Within r2SCAN+rVV10, CsCuHfTeS2 in Cmcm is found to have a net magnetization of 0.0 μB/atom.
Within r2SCAN, a triclinic NiIn₁₄Ge₆S₂₈(011) slab in #2 (remark: perhaps lowered by a distortion) is found to have a surface energy σ of 0.2 J/m².
an orthorhombic HfAsN(021) slab in #63 was studied in r2SCAN, where its work function Φ equals 4.4 eV.
Within r2SCAN, Cu12Si in Im-3 is found to have a net magnetization of 0.0 μB/atom.